When randomly placed Co atoms on Ni sites in NiSi (space group Pnma) (3.1 per 100 lattice sites, or 6% of the Ni sites) is calculated with DFT-PBEsol, the typical nearest-neighbour Co–Co separation is 4.13 Å, the typical distance d(Co–Ni) to the closest Ni atom is 2.66 Å, the typical distance d(Co–Si) to the closest Si atom is 2.24 Å, the typical nearest-neighbour Ni–Ni separation is 2.65 Å, the typical distance d(Ni–Si) to the closest Si atom is 2.26 Å and the typical nearest-neighbour Si–Si separation is 2.64 Å.